{"compound": "La2Se3O9", "space_group": "P-1, #2", "method": "r²SCAN", "energy of formation [eV/atom]": -2.04, "lab value": "La2Se3O9 (Pnma): formation enthalpy -2852.2 kJ/mol (298.15 K, solution calorimetry)"}